Simulation summary

* tetragonal PbSn$_4$S$_5$ (100) (I4), 18.3 Å slab: r2SCAN+SOC (remark: doubtful: it includes the strain energy of another functional's geometry) surface energy -0.11 J/m²
* rhombohedral KOsF$_6$ (11$\bar{2}$0) (R$\bar{3}$), 3.8 Å slab: DFT-PBEsol surface energy 0.07 J/m²
* tetragonal Ni$_4$Zn (110) (I4/m), 7.8 Å slab: DFT-PBEsol surface energy 2.81 J/m²
* Ca3Ir2B (C2/c), (100) surface, 9.0 Å film: hybrid DFT (HSE06) (remark: doubtful: it includes the strain energy of another functional's geometry) surface energy 1.05 J/m²